{"compound": "Gd₂Ti₂O₇(110) (Fd3̄m)/BaZnF₄(010) (Cmc2₁) heterojunction", "method": "r²SCAN+rVV10 with HSE06 band edges", "remark": "4f levels left out", "valence offset (film less substrate) [eV]": 1.14, "conduction offset (film less substrate) [eV]": -1.54}
{"compound": "BN(0001) (P6₃/mmc)/SiGe(110) (F4̄3m) heterojunction, fit 2", "method": "r²SCAN+rVV10 with HSE06 band edges", "valence offset (film less substrate) [eV]": -2.24, "conduction offset (film less substrate) [eV]": 2.26}
{"compound": "ZnCl₂(100) (Pna2₁)/Cu₂CdSiS₄(010) (Pmn2₁) heterojunction", "method": "r²SCAN+rVV10 with HSE06 band edges", "valence offset (film less substrate) [eV]": -2.24, "conduction offset (film less substrate) [eV]": 0.966}
{"compound": "CdS(101̄0) (P6₃mc)/MoTe₂(0001) (P6₃/mmc) heterojunction", "lab value": "the interface of MoTe2 with CdS: valence band offset = 0.9 eV (MoTe2's edge is the higher, CdS(0001) film on MoTe2(0001), photoemission)", "method": "r²SCAN+rVV10 with HSE06 band edges", "valence offset (film less substrate) [eV]": -1.16, "conduction offset (film less substrate) [eV]": -0.179}